crystal & space group & theory & frequency of the most intense IR-active phonon [cm⁻¹] & IR intensity of the most intense mode [km/mol] & summed IR intensity ΣI_IR [km/mol] & highest polar longitudinal optical phonon frequency [cm⁻¹] \\
\hline
K2ReF6 & P-3m1 & r2SCAN and HSE06 & 530 & 868 & 1725 & 602 \\
AgCr₃O₈ & C2/m & r2SCAN+U and HSE06 & 789 & 4032 & 10602 & 1007 \\
BaMg₂Al₂N₄ & Cm & DFT-r2SCAN & 593 & 1254 & 9256 & 775 \\
Na2SnF6 & P42/mnm & DFT-r2SCAN & 538 & 495 & 1493 & 605 \\
Ag₂Bi₂O₂SeS & P4mm & DFT-r2SCAN & 249 & 2767 & 8272 & 494 \\
Cu₂InGaTe₄ & I4̄ & r2SCAN+rVV10 and r2SCAN & 199 & 283 & 820 & 207 \\
Ba₂Cu₂ThS₅ & C2/m & DFT-r2SCAN & 189 & 793 & 3166 & 337 \\
Mg₁₄MnFeO₁₆ & Pmmm & r2SCAN+U and HSE06 & 371 & 5779 & 19440 & 707 \\
BaLa₂PdO₅ & P4/mbm & DFT-r2SCAN & 548 & 1612 & 7591 & 660 \\
La₄N₂S₃ & C2/m & r2SCAN+rVV10 and r2SCAN & 485 & 2933 & 9645 & 607 \\
MgVSi₂O₆ & C2/c & r2SCAN+U and HSE06 & 947 & 1083 & 6929 & 1149 \\
Pb₅S₂I₆ & C2/m & r2SCAN+rVV10 and r2SCAN & 266 & 649 & 2998 & 287 \\